compound; case; method; remark; binding energy (positive if bound) relative to interstitial H 4.7 Å into the monoclinic HfO2 (Fermi level at the VBM of monoclinic HfO2) [eV]
V_O + H near the interface of m-HfO₂(001) on amorphous SiO₂; located in the monoclinic-phase HfO₂, 5.9 Å off interface #1; HSE; "one site in one model; the passivant doesn't stay bonded at the defect; its depth differs with its charge; not checked against measurements"; -0.18